r2SCAN predicts that orthorhombic LaNiSi3 (space group Cmmm, no. 65) has a computed bandgap energy of 0.00 eV.
HSE06 gives orthorhombic Sc4PdGe3 (space group Pmm2, no. 25) a computed bandgap energy of 0.00 eV.
HSE06 predicts that elpasolite cesium sodium lanthanum chloride (space group Fm-3m, no. 225) has a computed bandgap energy of 6.52 eV.
r2SCAN gives tetragonal Rb2NaPdF6 (space group I4/mmm, no. 139) a computed bandgap energy of 0.93 eV.
HSE06 predicts that orthorhombic Na2LiUSe4 (space group Fmmm, no. 69) has a computed bandgap energy of 1.66 eV.
HSE06 predicts that cubic Ba2AlRuO6 (space group Fm-3m, no. 225) has a computed bandgap energy of 2.00 eV.
HSE06 predicts that rhombohedral MgZrAs2 (space group R-3m, no. 166) has a computed bandgap energy of 0.00 eV.
HSE06 gives monoclinic Tl3MnCr2S6 (space group C2/m, no. 12) a computed bandgap energy of 0.00 eV.
r2SCAN+rVV10 predicts that NaPdBr5 (space group C2/c) has a computed bandgap energy of 0.06 eV.
HSE06 gives LiLa2CuO2S2 (space group P-4m2) a computed bandgap energy of 3.33 eV.
HSE06 predicts that monoclinic Li3PaI2Cl6 (space group C2/m, no. 12) has a computed bandgap energy of 2.15 eV.
HSE06 predicts that monoclinic TlNbOBr4 (space group C2, no. 5) has a computed bandgap energy of 1.78 eV.
HSE06 predicts that rhombohedral CaGe2P2 (space group R-3m, no. 166) has a computed bandgap energy of 0.00 eV.
HSE06 gives tetragonal Ni11Ge2Te4 (space group P4mm, no. 99) a computed bandgap energy of 0.00 eV.
HSE06 predicts that monoclinic SrZnIrO5 (space group C2/c, no. 15) has a computed bandgap energy of 1.47 eV.
r2SCAN gives orthorhombic Ru5CuGa6 (space group Immm, no. 71) a computed bandgap energy of 0.00 eV.